DFT results

According to r2SCAN meta-GGA, the (0001) surface of Be2SiC2 [P63mc] (remark: may be polar) has an E_surf of 2.65 J/m².